DFT results

compound	space group	case	method	remark	surface energy per unit area [J/m2]
(103) Ga3BAs4 surface	I-42m, no. 121	-	r²SCAN	may be polar	0.97
(011) AgHgTeI surface	Pmma, no. 51	-	r²SCAN+rVV10	perhaps lowered by a distortion	0.28
Pd4SbTe6I	P3m1	(0001) surface	r²SCAN+rVV10	-	0.27
(10-10) Lu3Y3MoSb2 surface	P-62m, no. 189	-	r²SCAN	-	0.97
(116) Ta4NbWRe4 surface	I4/mmm, no. 139	-	r²SCAN	-	3.69
(100) metatelluric acid surface	P21/c, no. 14	-	r²SCAN+D4	-	0.22
Ca2Cu(PO4)2	C2/m	(310) surface	r²SCAN+U+rVV10	-	0.74
(213) Rh5CuIn6 surface	Pmmn, no. 59	-	r²SCAN+rVV10	-	1.40